{"formula": "Ir2Pd2GeSi", "sg": "P3m1", "case": "(11-20) surface, 4.1 Å film", "xc": "PBE", "surface energy per unit area [J/m²]": 1.56}
{"formula": "Ti4Al2CN(10-10)", "sg": "No. 164", "case": "thickness t = 5.2 Å", "xc": "LDA", "remark": "doubtful: it includes the strain energy of another functional's geometry", "surface energy per unit area [J/m²]": 2.81}
{"formula": "MoRuN2(1 0 0)", "sg": "No. 58", "case": "thickness t = 4.9 Å", "xc": "LDA", "remark": "doubtful: it includes the strain energy of another functional's geometry", "surface energy per unit area [J/m²]": 1.33}
{"formula": "CoAuGeSi(1 0 0)", "sg": "No. 31", "case": "thickness t = 7.1 Å", "xc": "PBEsol", "surface energy per unit area [J/m²]": 1.32}
{"formula": "theta-Al2O3(0 0 1)", "case": "thickness t = 22.0 Å", "observed": "Al2O3 (phase not stated): mean surface energy 0.905 J/m² (polycrystal)", "xc": "PET-OMat-S (machine-learned potential)", "surface energy per unit area [J/m²]": 1.46}
{"formula": "WC-type VN(11-20)", "case": "thickness t = 4.1 Å", "xc": "MACE-MPA-0 (machine-learned potential)", "surface energy per unit area [J/m²]": 2.07}
{"formula": "InGa2Sb3(1 0 0)", "sg": "No. 119", "case": "thickness t = 6.6 Å", "xc": "PBEsol+D3(BJ)", "remark": "doubtful: it includes the strain energy of another functional's geometry", "surface energy per unit area [J/m²]": 0.77}
{"formula": "ordered Mg0.5Zn0.5Se(11-20)", "sg": "No. 156", "case": "thickness t = 4.1 Å", "xc": "PBEsol", "surface energy per unit area [J/m²]": 0.36}